Simulation summary

Q: What does r²SCAN ΔSCF on r²SCAN+rVV10 geometries give for a surface Zn atom (bonded to H and 3 O; level with the adsorbate-free surface's top heavy atom) beside reacted Si2H6 (split into H4Si2 (on O and Zn) and 2 × H (on Zn)) on bare wurtzite ZnO(10-10) (coverage 0.75 per nm²) (remark: its lab check passed, but had no case like this; other products may be lower)?
A: The Zn 2p3/2 binding energy shift relative to the substrate peak is 0.34 eV, the Zn 2p3/2 initial-state shift vs. the substrate line is 0.46 eV and the Zn 2p3/2 core-level shift from the substrate line (final-state part only) is -0.12 eV.